Simulation summary

YB2C (R-3m)
functional: the learned potential PET-MAD, at its own relaxed structure and not DFT's
volume V after geometry optimisation with a machine-learned force field: 11.37 A^3/atom
formation energy from a machine learning potential at its own optimized geometries: -0.604 eV atom⁻¹
ML-potential decomposition energy (negative if stable, all structures relaxed with the same potential): 32 meV/atom

WCa₂H₇ (Imm2)
functional: the learned potential PET-MAD, at its own relaxed structure and not DFT's
volume V after geometry optimisation with a machine-learned force field: 10.99 A^3/atom
formation energy from a machine learning potential at its own optimized geometries: -0.378 eV atom⁻¹
ML-potential decomposition energy (negative if stable, all structures relaxed with the same potential): 28 meV/atom

ordered Rb₀.₅K₀.₅Au (R-3m)
functional: the learned potential PET-MAD, at its own relaxed structure and not DFT's
volume V after geometry optimisation with a machine-learned force field: 38.48 A^3/atom
formation energy from a machine learning potential at its own optimized geometries: -0.208 eV atom⁻¹
ML-potential decomposition energy (negative if stable, all structures relaxed with the same potential): 121 meV/atom

TcCaH₃ (Pm-3m)
functional: the learned potential PET-MAD, at its own relaxed structure and not DFT's
volume V after geometry optimisation with a machine-learned force field: 9.64 A^3/atom
formation energy from a machine learning potential at its own optimized geometries: -0.303 eV atom⁻¹
ML-potential decomposition energy (negative if stable, all structures relaxed with the same potential): 175 meV/atom

CuCa₂H₄ (I4/mmm)
functional: the learned potential PET-MAD, at its own relaxed structure and not DFT's
volume V after geometry optimisation with a machine-learned force field: 11.86 A^3/atom
formation energy from a machine learning potential at its own optimized geometries: -0.432 eV atom⁻¹
ML-potential decomposition energy (negative if stable, all structures relaxed with the same potential): 147 meV/atom

MgSrAs (I4/mmm)
functional: the learned potential PET-MAD, at its own relaxed structure and not DFT's
volume V after geometry optimisation with a machine-learned force field: 25.15 A^3/atom
formation energy from a machine learning potential at its own optimized geometries: -0.965 eV atom⁻¹
ML-potential decomposition energy (negative if stable, all structures relaxed with the same potential): 106 meV/atom